Simulation summary

InGaSe2 (No. 156); HSE06@PBE; calculated band gap 1.00 eV
SnBiSbTe4 (No. 160), two-dimensional structure, 1 layer; RPBE (remark: doubtful); electron affinity 3.94 eV